First-principles data

[dielectric-dependent r2SCAN hybrid on r2SCAN geometries] SiC (F-43m), B on Si's site at the perfect screw dislocation, Burgers vector 1/2⟨110⟩, line along ⟨110⟩, core structure: glide set, reconstructed with a double period, one defect per 12.3 Å of line (remark: the same calculation in r2SCAN missed its lab check in Si): binding energy to the dislocation (positive if they attract, Fermi level at mid-gap, charge +1 at the core and -1 in the bulk) = 1.57 eV
[LAK on r2SCAN geometries] amorphous phase of In-Ga-Zn-O with 2:1:1 cation stoichiometry, O atom (bonded to 2 In and 1 Zn; 2.67 Å from the defect) at an O vacancy with one H 2.3 Å away (charge -1; as H on metal; the missing O was bonded to 1 In, 1 Ga and 1 Zn; the metals nearest to the vacant site are Ga at 1.6 Å, In at 1.8 Å, Zn at 2.6 Å, Zn at 2.9 Å and Ga at 3.4 Å) (remark: such values missed their lab check; a learned potential made the glass; metals trap two of the electrons, and in HSE06 such forms are almost never as stable as charge +1): quadrupole coupling C_Q of ¹⁷O = 2.90 MHz
[LDA on r2SCAN+rVV10 geometries] M-phase (P21/c) ZrO2 (-111) film with 6 layers of metal ions and vacuum on both sides, 2×1 cell, bare, 1 Si_Zr per 89 Å² cell, dopants in the outermost cation layer (remark: not checked against measurements): solution energy (taking up α-cristobalite and giving off monoclinic ZrO2) = 0.716 eV per Si, change on doping in the vacuum-level step (face near the dopants minus far face) = 0.37 eV
[PBEsol ΔSCF on r2SCAN+rVV10 geometries] OH-covered β-Ga2O3(010) (terminal hydroxyl density 5.8 nm⁻², bridging hydroxyl density 5.8 nm⁻²), C atom (in C4H10GaO3; bonded to 3 H and C) of the adsorbed product of the step O-GaEt2* + O3 → O-GaEt(CH2CH2-OOOH)* (earlier: GaEt3 binds at O-H and loses Et as C2H6), adsorption density 0.73 nm⁻² (remark: not checked against measurements; the product may have lower forms): core-level C 1s binding-energy shift (relative to C bonded to 3 H and C in gaseous GaEt3) = -0.80 eV